{"formula": "interstitial O near the interface of amorphous HfO2 on amorphous In2O3", "case": "0.0 Å into the amorphous HfO2 from interface 1, bonded to 1 Hf + 2 O at charge +2, bonded to 2 Hf + 1 In at charge -2", "xc": "DFT (r2SCAN)", "remark": "one site in one model; a metastable level in HSE06; not converged with the cell's size; the same calculation in HSE06 missed its lab check", "ε(-1/-2) − E_VBM, a-In₂O₃ [eV]": 0.69}